{"compound": "molybdenum oxytetrachloride", "space_group": "I4", "method": "HSE06+D3(BJ)", "calculated widest gap near the Fermi level [eV]": 2.305, "calculated gap between filled and empty levels [eV]": 2.305}
{"compound": "La2SeSTe4", "space_group": "Amm2", "system": "ultrathin sheet, number of layers: 2", "method": "r²SCAN+D3(BJ)", "remark": "doubtful", "cleavage energy [J/m²]": 0.60}
{"compound": "Hf2Ni2Sn", "space_group": "P42/mnm", "system": "(1 0 0) face, slab thickness = 14.0 Å", "method": "r²SCAN+rVV10", "density of states within about 0.4 eV of the Fermi level [states/eV per atom]": 0.557}
{"compound": "RuCoPbO6", "space_group": "P312", "method": "optB86b-vdW", "density of states within about 0.4 eV of the Fermi level [states/eV per atom]": 0.570, "spin polarisation near the Fermi level [%]": 12.34, "largest spin moment on one atom [μB]": 0.659}
{"compound": "BaHfWN4", "space_group": "P21/m", "system": "(1 0 0) face, slab thickness = 10.8 Å", "method": "DFT-HSE06", "mean distance to the nearest neighbour [Å]": 1.979, "distance between the film's outermost nuclei [Å]": 10.15, "shortest distance between two atoms [Å]": 1.802}
{"compound": "AuBi", "space_group": "Fddd", "system": "(0 1 0) face, slab thickness = 9.1 Å", "method": "DFT-r2SCAN", "work function [eV]": 4.39}
{"compound": "LaAg3Zn2", "space_group": "P63/mmc", "system": "Zr_La, sublattice concentration 1/6", "method": "HISS", "density of states within about 0.4 eV of the Fermi level [states/eV per atom]": 0.387}
{"compound": "RhPtNi2Ge2", "space_group": "P4mm", "method": "TPSS", "remark": "doubtful: it includes the strain energy of another functional's geometry", "formation energy [eV per atom]": -0.45}
{"compound": "PdAu4Al", "space_group": "Amm2", "method": "DFT-PBEsol", "lattice constant a [Å]": 4.111, "lattice constant b [Å]": 3.886, "lattice constant c [Å]": 12.11, "density [g/cm³]": 15.82, "mean distance to the nearest neighbour [Å]": 2.749, "shortest distance between two atoms [Å]": 2.668}
{"compound": "Cs2AgAuCl2Br4", "space_group": "I4/mmm", "system": "(1 0 0) face, slab thickness = 15.1 Å", "method": "DFT-r2SCAN", "ionization potential [eV]": 6.30}
{"compound": "Ti5Cu2Al3", "space_group": "P-1", "method": "DFT-HSE06", "density of states within about 0.4 eV of the Fermi level [states/eV per atom]": 0.626}
{"compound": "B11 TiAu", "space_group": "P4/nmm", "system": "Bi_Ti, sublattice concentration 1/16", "method": "r²SCAN+SOC", "remark": "doubtful: it includes the strain energy of another functional's geometry", "substitution energy [eV]": 2.18}
{"compound": "SiGe", "space_group": "C2", "system": "(1 0 0) face, film thickness: 3.5 Å, termination: H", "method": "DFT-PBEsol", "ionization potential [eV]": 5.94}
{"compound": "HfIrRhSn", "space_group": "I-4m2", "method": "OFR2", "remark": "doubtful: the average over energy may be far from the value at the Fermi level itself, and can even change the other way", "density of states within about 0.4 eV of the Fermi level [states/eV per atom]": 0.428}
{"compound": "SnGeSe2", "space_group": "P21/m", "system": "sheet, 1 layer", "method": "vdW-DF-C09", "remark": "doubtful: it includes the strain energy of another functional's geometry", "formation energy [eV per atom]": -0.21}
{"compound": "BaLaCuS3", "space_group": "Pnma", "system": "As_S (site 1 of 3), sublattice concentration 1/24", "method": "DFT-r2SCAN", "lattice constant a [Å]": 11.41, "lattice constant b [Å]": 4.247, "lattice constant c [Å]": 11.85, "mean distance from the doped site to its nearest neighbour [Å]": 2.433, "change in volume per atom [%]": 0.647}
{"compound": "LaZn2GaGe", "space_group": "P4/nmm", "method": "DFT-r2SCAN", "density of states within about 0.4 eV of the Fermi level [states/eV per atom]": 0.213}
{"compound": "Cs2AgFeCl6", "space_group": "Fm-3m", "system": "(110) surface, 7.1 Å film", "method": "AM05", "remark": "not the ground state", "electron affinity [eV]": 5.27}
{"compound": "CsC2N5", "space_group": "C2/c", "system": "Al_C (2-fold site), sublattice concentration 1/8", "method": "DFT-PBEsol", "remark": "doubtful: the cell isn't fully relaxed", "net spin moment of the cell [μB]": 1, "largest spin moment on one atom [μB]": 0.647}
{"compound": "Pd2Au3Sn2", "space_group": "C2/m", "system": "(010) surface, 3.5 Å film", "method": "DFT-r2SCAN", "remark": "doubtful", "density of states within about 0.2 eV of the Fermi level [states/eV per atom]": 0.411}
{"compound": "Pd3Au", "space_group": "I4/mmm", "system": "(1 0 0) face, slab thickness = 7.9 Å", "method": "DFT-PBEsol", "density of states within about 0.2 eV of the Fermi level [states/eV per atom]": 1.683}
{"compound": "titanium dioxide-II", "space_group": "Pbcn", "system": "Na_Ti, sublattice concentration 1/8", "method": "DFT-r2SCAN", "lattice constant a [Å]": 4.578, "lattice constant b [Å]": 5.656, "lattice constant c [Å]": 5.023, "mean distance from the doped site to its 6 nearest neighbours [Å]": 2.240, "change in volume per atom [%]": 6.032}
{"compound": "K2B4BiPO12", "space_group": "P-1", "method": "r²SCANh", "calculated band gap [eV]": 3.33}
{"compound": "Hf5NbRu6", "space_group": "Immm", "method": "DFT-HSE06", "calculated band gap [eV]": 0.00}